{"formula": "HfCu2Al", "sg": "P63/mmc", "case": "substitutional tin on the aluminum site, substitution level 1/8", "xc": "hybrid DFT (HSE06)", "remark": "doubtful: it includes the strain energy of another functional's geometry", "ΔE_sub [eV]": 0.3}
{"formula": "MgRuNiAl", "sg": "F-43m", "case": "neutral magnesium antisite on the nickel site, 32-atom cell, μi = μi(pure element)", "xc": "mBEEF", "remark": "doubtful: it includes the strain energy of another functional's geometry", "ΔEf [eV]": 1.2}
{"formula": "ordered PbS0.75Se0.25", "sg": "Pmmm", "case": "neutral lead self-interstitial, 32-atom cell, μi = μi(pure element)", "xc": "hybrid DFT (HSE06)", "remark": "doubtful: it includes the strain energy of another functional's geometry", "ΔEf [eV]": 3.0}
{"formula": "Mg3Y2Au4(10-10)", "sg": "P-3m1", "case": "16.4-Å-thick slab", "xc": "DFT (PBEsol)", "remark": "doubtful: the cells may differ in a second way, such as a distortion that only some of them made, so their differences needn't come from the stated change", "E_vac − EF [eV]": 3.5}
{"formula": "BaAg2GaGe", "case": "(100)-cut slab, slab thickness of about 9 Å, indexed in the ordered cell, Ag atoms nearest the surface replaced with Au", "xc": "AM05", "E_vac − EF [eV]": 3.2}
{"formula": "β-ZrSi", "sg": "Cmcm", "xc": "hybrid DFT (HSE06)", "density of states within about 0.4 eV of the Fermi energy [states/eV per atom]": 0.263}
{"formula": "ordered Ga0.2Al0.8N(100)", "sg": "I-4", "case": "13.9-Å-thick slab", "xc": "PET-OMat-S+D3(BJ) (machine-learned potential)", "surface formation energy [J/m^2]": 4.4}
{"formula": "Y3PtAl3Ge2", "sg": "P-62m", "case": "neutral oxygen interstitial defect, supercell of 27 atoms", "xc": "r²SCAN+rVV10", "density of states within about 0.4 eV of the Fermi energy [states/eV per atom]": 0.355}
{"formula": "MnFe3Co(100)", "sg": "Imm2", "case": "6.0-Å-thick slab", "xc": "PET-OMat-S (machine-learned potential)", "surface formation energy [J/m^2]": 2.6}
{"formula": "GaB3N3P", "sg": "P3m1", "xc": "DFT (PBEsol)", "vt (polycrystal) [km/s]": 6.242, "Debye temperature derived from elastic moduli [K]": 1001}
{"formula": "Mg3AuAg2", "sg": "P-3m1", "case": "neutral Ag vacancy (site 1 of 3), 36-atom cell, from the pure elements", "xc": "PET-OMAD-S (machine-learned potential)", "ΔEf [eV]": 0.4}
{"formula": "KCuTe(11-20)", "sg": "P-6m2", "case": "6.6-Å-thick slab", "xc": "DFT (PBEsol)", "ionization potential (IP) [eV]": 4.1}
{"formula": "GaBPSb", "sg": "Cm", "case": "neutral boron vacancy (site 3 of 3), 24-atom cell, μi = μi(pure element)", "xc": "DFT (r2SCAN)", "ΔEf [eV]": 0.3}
{"formula": "In2Ga2PSb3(11-20)", "sg": "R-3m", "case": "7.9-Å-thick slab", "xc": "r²SCAN+SOC", "remark": "doubtful: it includes the strain energy of another functional's geometry", "surface formation energy [J/m^2]": 0.4}
{"formula": "Sr2Pt2Al3(001)", "sg": "C2/m", "case": "6.5-Å-thick slab", "xc": "HISS", "theoretical energy band gap [eV]": 0.0}
{"formula": "ZrAg5", "sg": "P4/mmm", "xc": "hybrid DFT (HSE06)", "density of states within about 0.2 eV of the Fermi energy [states/eV per atom]": 0.469}
{"formula": "PuSi(001)", "sg": "Pnma", "case": "8.4-Å-thick slab", "xc": "DFT (PBEsol)", "E_vac − EF [eV]": 3.6}
{"formula": "Pt4Ag", "sg": "R-3m", "case": "(10-11) surface, 9.5 Å film", "xc": "DFT (r2SCAN)", "mean nearest-neighbor separation [angstrom]": 2.700, "film thickness t from the outermost nuclear positions [angstrom]": 8.630, "shortest interatomic contact [angstrom]": 2.657}
{"formula": "Hf3Zr2S9Te", "sg": "Cm", "case": "ultrathin sheet, 1-layer", "xc": "HSE06+D3", "theoretical lowest direct bandgap [eV]": 0.834}
{"formula": "Ga6PAs2Sb3", "sg": "P3m1", "case": "neutral antimony antisite on the phosphorus site, supercell of 48 atoms", "xc": "DFT (PBEsol)", "average displacement of first-nearest-neighbor atoms away from the defect site [angstrom]": 0.174, "maximum host-atom displacement [angstrom]": 0.187}
{"formula": "Co7NiB8", "sg": "Pm", "case": "neutral oxygen interstitial defect, supercell of 32 atoms", "xc": "r²SCAN+rVV10", "remark": "doubtful: the average over energy may be far from the value at the Fermi level itself, and can even change the other way", "density of states within about 0.4 eV of the Fermi energy [states/eV per atom]": 0.356}
{"formula": "ZrGe2O6", "sg": "C2/c", "case": "substitutional vanadium on the zirconium site, substitution level 1/4", "xc": "DFT (r2SCAN)", "net spin magnetization integrated over the cell [Bohr magnetons]": 1, "maximum atom-resolved spin moment [Bohr magnetons]": 0.834}
{"formula": "Ru5Ni3(11-20)", "sg": "P3m1", "case": "4.0-Å-thick slab", "xc": "DFT (r2SCAN)", "remark": "doubtful", "surface formation energy [J/m^2]": 2.9}
{"formula": "YZn2Ga2", "sg": "I4/mmm", "xc": "DFT (PBEsol)", "remark": "doubtful: differences from other cells or methods may come from unequal k-meshes, smearings or other settings", "density of states within about 0.4 eV of the Fermi energy [states/eV per atom]": 0.252}